DFT results

r²SCAN+rVV10 run on pristine molybdenum (110) substrate, surface Mo atom (bonded to H and 10 Mo; level with the adsorbate-free surface's top heavy atom; one of 2 alike) beside the adsorbed product of the step AlHMe2 → AlMe2* + H*, coverage 0.89 per nm² (remark: the product may have lower forms) finished: r(Mo-H) = 2.02 Å, length of the shortest molybdenum–molybdenum bond = 2.66 Å, length of the longest molybdenum–molybdenum bond = 3.15 Å